First-principles data

B₃PN₂ (No. 36) was studied in PBEsol (remark: doubtful: it includes the strain energy of another functional's geometry), where its energy of mixing ΔE_mix (reference states: BN and BP, both in space group P63mc) equals 381.7 meV per atom.
Within GFN1-xTB (tight binding), B₂PN (No. 26) is found to have an energy of mixing ΔE_mix (reference states: BN and BP, both in space group P63mc) of 373.1 meV per atom.